Simulation summary

Crystal & System & Functional & Remark & Quadrupole interaction constant C_Q of the ⁷¹Ga nucleus [MHz] & Asymmetry parameter η of the electric field gradient tensor \\
\hline
amorphous InGaZnO4 of low density (5.24 g/cm³) & Ga atom (bonded to 5 O at 1.84 to 2.08 Å), defect-free, quenched sample 4 & r²SCAN & such values missed their lab check; a learned potential made the glass & 11.1 & 0.69 \\